Formula & Symmetry & Functional & Result \\
\hline
YCo$_{3}$ & R$\bar{3}$m & PBEsol & formation energy -0.2 eV/atom \\
Cs$_{2}$GeCl$_{5}$Br & I4mm & HSE06 & a 7.520 Å; c-axis lattice parameter 10.47 Å; mass density 3.340 g/cm³; avg. NN distance r$_{NN}$ 2.644 Å; minimum first-shell distance around Cl 2.295 Å; distance from Cl to its farthest first-shell neighbor 2.307 Å \\